Calculated properties

Compound; Symmetry; Case; Functional; Remark; Bader charge of the Ti atom (defect charge 0) [e]; Bader charge of the Ti atom (defect charge -2) [e]
stibnite diantimony trisulfide; No. 62; interstitial Ti (Ti_i); r2SCAN+rVV10; "the guest may have taken a host atom's site; this charge state isn't settled"; 1.76; 1.75